DFT results

When gaseous SiH3(iPr)⁺ (doublet, cation of: isopropylsilane) is calculated with ωB97X-D3(BJ), the distance from the silicon centre to a ligand hydrogen atom is 1.472 angstrom, the distance from the silicon centre to a ligand carbon atom is 2.145 angstrom, the narrowest C–Si–H angle is 100 degrees, the maximum C–Si–H valence angle is 101 degrees, the smallest angle subtended at silicon by two bonded hydrogen atoms is 116 degrees and the largest H–Si–H bond angle is 117 degrees.

We ran r2SCAN+rVV10 on a 3-atom Ag cluster on bare ZrN(100) (lowest form found, unreacted with the surface) (remark: this method missed its lab check; the program warned about an electronic state) and found that its detachment energy of one atom to an isolated adatom is 0.43 eV.

We ran ωB97M-V/SMD//B3LYP-D4 on the first intermediate in the aqueous cleavage of the Si-H bond of SiH2F-H by water (3 further explicit waters, in pure water, associative path; at this point: adduct) and found that its Si–H(leaving group) Wiberg bond index is 0.92, its charge of the central Si in Knizia's intrinsic atomic orbital scheme is 1.07 e, its IAO partial charge of the leaving hydrogen atom is -0.19 e and its WBI(Si–O, new bond) is 0.19.

We ran transition-state theory on optB88-vdW//r2SCAN+rVV10 on the reaction HfCl4 → HfCl3* + Cl* on Si-CH3-terminated amorphous SiO2 (4.1 groups per nm²) (surface cell area 1.45 nm², p = 10 Pa) (remark: r2SCAN+rVV10 missed its lab check on sticking probabilities; an unconfirmed saddle; may include the release of crowding strain; one patch of a glass that a learned potential made; the slab may have a lower form; with estimated vibrations) and found that its log10(k/s⁻¹) from the adsorbed state at 250 °C is -5.0.

We ran r2SCAN+rVV10 on the reaction O-GaEt2* + H2O → O-GaEt(OH)* + C2H6 (co-reactant's ligand exchange; following O-H* + GaEt3 → O-GaEt2* + C2H6; the grafted Ga is bonded to one O and one OH of the surface) on wurtzite ZnO(0001) with a bridging hydroxyl coverage of 5.6 OH/nm² (1.08 nm² surface cell) (remark: not checked against measurements; the polar slab has an unscreened field) and found that its binding energy before reaction (negative if bound) is -1.44 eV, its overall reaction energy, from separated reactants to separated products is -1.05 eV, its E(separated products, best site found) − E(separated reactants) is -1.23 eV, its energy change from separated reactants to products still adsorbed on the surface is -1.40 eV and its desorption energy of the volatile product is 0.35 eV.

We ran r2SCAN ΔSCF on an O atom (neighbours Ga at 1.86 Å (which has 3 O), Zn at 1.87 Å (4 O), In at 2.06 Å (6 O); 2.84 Å from the defect) at an O vacancy (charge 0; the missing O was bonded to 1 In, 1 Ga and 1 Zn; nearest metals Ga at 1.4 Å, Zn at 1.8 Å, In at 2.2 Å, Zn at 3.0 Å and In at 3.5 Å) in underdense amorphous InGaZnO4 of density 5.24 g/cm³ (remark: not checked against measurements; a learned potential made the glass) and found that its O 1s XPS binding energy shift vs. the mean over O atoms in the defect-free film is -0.42 eV.

We ran RPBE on Zr substituting for Ta in WC-type TaN (remark: a doubtful electronic state; not checked against measurements) and found that its P_min, lowest principal value of the elastic dipole tensor Pij (P > 0 for expansion) is 5.6 eV, its median of the three elastic dipole tensor eigenvalues (positive when the crystal tends to expand) is 6.5 eV and its maximum eigenvalue of the elastic dipole tensor Pij (positive = expansive) is 6.5 eV.

When a substitutional Si atom in Mo [Im-3m, #229] is calculated with DFT-PBEsol (remark: this method missed its lab check), the relaxation volume is -3.3 Å³, the rate of change of formation energy with (110) in-plane biaxial tensile strain is 64 meV/% and the dE_f/dε (uniaxial stress ∥ [100], tensile ε > 0) is 28 meV/%.

We ran ωB97M-V//ωB97X-D3(BJ) on the gas-phase ligand exchange Cu(Me-amd) + BH3 → CuH + BH2N(C(CH3)(NCH3))(CH3) (Me-amd: N,N'-dimethylacetamidinate) (remark: not checked against measurements) and found that its enthalpy change at 298 K from the separated reactants to the singlet activated complex of step 2 of 2 is -221.9 kJ mol⁻¹.

We ran PBEsol ΔSCF on r2SCAN geometries on a Ta atom (bonded to 5 C at 2.16 to 2.29 Å and 1 Hf at 3.08 Å; in the electrode's outer plane) in a stack of TaC(001)/monoclinic HfO2(001)/TaC(001) (remark: atoms' shifts narrowly missed their lab check; one small model of the interface) and found that its shift in Ta 4f core-electron binding energy (CEBE) on going from TaF5 gas (vacuum-level zero) to the solid (Fermi-level zero) is -11.95 eV, its Ta 4f CLS vs. mean BE inside the electrode is -0.35 eV, its Ta 4f XPS shift (initial-state part, referenced to the average peak position inside the electrode) is -0.35 eV and its total minus initial-state Ta 4f core-level shift, both referenced to the mean line inside the electrode is 0.00 eV.

We ran DFT (r2SCAN) on polar orthorhombic (Pca21) ZrO2 with Al on 6.25% of the cation sites and compensating vacancies on 1.56% of the O sites (clamped to the polar phase's (001) plane at +1% biaxial strain, in its own lowest orientation, one quasi-random Zr30Al2O63 cell) (remark: not checked against measurements) and found that its shortest pseudocubic lattice parameter is 5.031 angstrom, its bpc (apc ≤ bpc ≤ cpc) is 5.105 angstrom and its longest cell edge in the pseudocubic setting is 5.329 angstrom.

When the reaction CHCHO* → C2H2* + O* on Co(0001) is calculated with RPBE//rev-vdW-DF2, the activation energy (Ea) relative to the adsorbed reactant state is 0.79 eV.